Computed values

Cu4GeO6 (space group C2) was studied in r2SCAN+U+rVV10, where its energy of formation equals -1.04 eV/atom.
ZnCaCs2Cl6 (space group Fm-3m) was studied in r2SCAN+rVV10, where its energy of formation equals -2.26 eV/atom.
Within DFT-r2SCAN, Al3Pt6Ge2Si (space group P21) is found to have an energy of formation of -0.67 eV/atom.
Within DFT-r2SCAN, Mo2S3 (space group P21/m) is found to have an energy of formation of -0.82 eV/atom. Measurements on it find a formation enthalpy of -387 kJ/mol (298 K).
Within DFT-r2SCAN, Ga2InTi3 (space group Pmma) is found to have an energy of formation of -0.41 eV/atom.
Within r2SCAN+rVV10, RhO2H (space group P63mc) (no spin) is found to have an energy of formation of -1.00 eV/atom.
Within DFT-r2SCAN, HfScSb (space group I4/mmm) is found to have an energy of formation of -0.74 eV/atom.
Within r2SCAN+rVV10, epsilon-SnCu3 (space group Pmmn) is found to have an energy of formation of 0.01 eV/atom. In the lab, SnCu3 (Pmmn) shows a formation enthalpy of -32.8 kJ/mol (orthorhombic Cu3Ti type).
Within DFT-r2SCAN, Y2Hf2N3 (space group R-3m) is found to have an energy of formation of -1.68 eV/atom.
Within r2SCAN+rVV10, Cd4Te2SeS (space group R3m) is found to have an energy of formation of -0.60 eV/atom.
BiTa3Sb2O12 (space group C2/c) was studied in DFT-r2SCAN, where its energy of formation equals -2.42 eV/atom.
Cu2NaSbSe4 (space group I-42m) was studied in DFT-HSE06, where its energy of formation equals -0.45 eV/atom.
Within HSEsol, LuZn8Co15S32 (space group R-3m) is found to have an energy of formation of -0.76 eV/atom.
Within DFT-r2SCAN, BiY2N (space group P4/nmm) is found to have an energy of formation of -1.50 eV/atom.
ZrLa2S5 (space group Pnma) was studied in r2SCAN+rVV10, where its energy of formation equals -2.33 eV/atom.
Pt3Mg2La (space group P6/mmm) was studied in DFT-r2SCAN, where its energy of formation equals -0.91 eV/atom.
Within DFT-r2SCAN, CoSc2Ge6 (space group Amm2) is found to have an energy of formation of -0.37 eV/atom.
W4NaSi8N16 (space group P-6m2) was studied in DFT-r2SCAN, where its energy of formation equals -1.04 eV/atom.
Within DFT-r2SCAN, HgHf2B3 (space group P-3m1) is found to have an energy of formation of -0.83 eV/atom.
Hf6Pb3C4 (space group P63/mmc) was studied in DFT-r2SCAN, where its energy of formation equals -0.77 eV/atom.
Al4H6C3(BP4O16)(PO4) (space group P21) was studied in DFT-HSE06, where its energy of formation equals -2.11 eV/atom.
Within DFT-r2SCAN, RuAcSi (space group P4/nmm) is found to have an energy of formation of -0.77 eV/atom.
Within DFT-r2SCAN, Li8Na2O5 (space group C2/m) is found to have an energy of formation of -1.78 eV/atom.
Within r2SCAN+rVV10, RuY2Te2 (space group P-3m1) is found to have an energy of formation of -0.62 eV/atom.
Within r2SCAN+rVV10, SnSc2Se4 (space group Pnma) is found to have an energy of formation of -1.52 eV/atom.
Within DFT-HSE06, Sc2Cu2Ba3O5Te2 (space group I4/mmm) is found to have an energy of formation of -2.46 eV/atom.
Within DFT-HSE06, TiV4MoO9 (space group P-3) is found to have an energy of formation of -2.65 eV/atom.
Within r2SCAN+rVV10, ZnCd4HgTe2Se4 (space group Cm) is found to have an energy of formation of -0.58 eV/atom.
Within DFT-r2SCAN, BiBe2Ni5 (space group P4/nmm) is found to have an energy of formation of -0.18 eV/atom.
Within DFT-r2SCAN, Rh2Ni2As5 (space group P-6m2) is found to have an energy of formation of -0.33 eV/atom.
SeO2 (space group P212121) was studied in r2SCAN+rVV10, where its energy of formation equals -0.73 eV/atom. As measured, SeO2 (P42/mbc) has a formation enthalpy of -225.4 kJ/mol (298 K).
Within DFT-HSE06, K2NbO3F (space group I4mm) is found to have an energy of formation of -2.66 eV/atom.